DFT results

Crystal	Space group	Theory	Result
Pt5PdCo6	#71	EAM (force field)	θ_D^el 297.2 K
Ti3Nb2	I4/mmm	TM	electronic DOS in a window of about ±0.2 eV centered on the Fermi energy 1.728 states/eV per atom